Simulation summary

[AM05] tetragonal Ru₂VZr (space group #123) (remark: doubtful: it includes the strain energy of another functional's geometry): energy of mixing from VRu and ZrRu in the Pm-3m structure = 114.6 meV/atom